Computed values

L12 LaPb<sub>3</sub> by DFT (r2SCAN) → formation energy -0.56 eV per atom [experimental value: formation enthalpy = -49.18 kcal/mol (AuCu3 type, 298 K, DTA)]
rhombohedral boron nitride, 2D slab, 3 layers by DFT-LDA (remark: doubtful) → ionization potential 5.85 eV